Ta7B2 (Pmmn, #59) by r2SCAN -> density 15.79 g/cm³, energy above competing phases 23 meV/atom, cohesive energy 7.96 eV/atom, states at Fermi level 0.73 per eV per atom
Sn2W3 (P-3m1, #164) by r2SCAN -> density 11.41 g/cm³, energy above competing phases 52 meV/atom, cohesive energy 6.03 eV/atom, states at Fermi level 0.27 per eV per atom